Simulation summary

r²SCAN run on LiAl2SbO6 [R3] finished: ΔE(VB1–VB2) = 0.00 eV
r²SCAN run on Fe3Rh [Fm-3m] finished: L* (CIELAB colour) = 81, color coordinate a* = 2, CIELAB yellow-blue coordinate b* = 6, chroma (C*ab) = 7